Simulation summary

- Mn$_{2}$Co in Pnma, no. 62: r2SCAN states at the Fermi level per eV per atom of its element (Mn 3d) 0.55, states at the Fermi level per eV per atom of its element (Co 3d) 0.47
- Sc$_{2}$Ni$_{4}$AlSi$_{3}$ in P$\bar{4}$m2, no. 115: r2SCAN unscreened plasma energy of free electrons 4.73 eV, least unscreened plasma energy over polarisations 4.07 eV, lowest plasmon 17.89 eV, plasmonic quality −ε1/ε2 at 633 nm 0.04, sunlight absorbed by an opaque piece 41 %, daylight through a 10 nm film 35 %